Simulation summary

Calculations on Sb(SO4)F [P21/m] with r2SCAN+rVV10 yield a net magnetic moment of 0.0 μB per atom.

Calculations on Pt5InSi [P4/mmm] with DFT (r2SCAN) yield a calculated band gap of 0.0 eV.

Calculations on BiSbS2I2 [P21/m] with hybrid DFT (HSE06) yield a calculated band gap of 2.2 eV.

Calculations on AlSI [Pca21] with r2SCAN+rVV10 yield a density of 3.35 g/cm³, an energy above competing phases of -13 meV/atom and a cohesive energy of 3.80 eV/atom.

With DFT (r2SCAN), we obtain for hexagonal Na3Sb [P63/mmc] a calculated Kane energy of the transition across the least direct gap of 4.78 eV and a calculated height of the onset of absorption above the band gap of 0.08 eV.

With r2SCAN+rVV10, we obtain for Rb2SnBr4 [Cmce] a density-of-states mass of the electrons of 0.70 mₑ, an electron mass in the lightest direction of 0.19 mₑ, an electron mass in the heaviest direction of 13.98 mₑ, an electrons' distance to the next band at their edge of 0.34 eV, a density-of-states mass of the holes of 0.76 mₑ and a hole mass in the lightest direction of 0.14 mₑ.

With DFT (r2SCAN), we obtain for Pd5InSe [P4/mmm] a mean absorption of a small sphere in water from 700 to 1350 nm of 3.6 μm² per μm³ and a mean absorption of a small sphere in water from 400 to 700 nm of 17.9 μm² per μm³.

Calculations on SnICl [P21/m] with r2SCAN+rVV10 yield a lowest optical vibration at Γ of 23 cm⁻¹, a highest vibration at Γ, with the longitudinal shift of 268 cm⁻¹ and a least principal static permittivity of 7.43.

With r2SCAN+rVV10, we obtain for NaLiSr2H6 [Fm-3m] a formation energy of -0.5 eV per atom.

Calculations on Li2Sn [I4/mmm] with DFT (r2SCAN) yield a volume of 19 Å³ per atom.

With r2SCAN+rVV10, we obtain for WPoOCl6 [C2] a net magnetic moment of 0.0 μB per atom.

Calculations on Pd4ZnAl3 [Im-3m] with DFT (r2SCAN) yield a formation energy of -0.8 eV per atom.